Simulation summary

According to DFT (r2SCAN), Al<sub>11</sub>RhY (space group C2/m, monoclinic) has a Bader partial charge averaged over Y sites of 1.57 e, a Bader partial charge averaged over Rh sites of -4.07 e and a Bader partial charge averaged over Al sites of 0.23 e.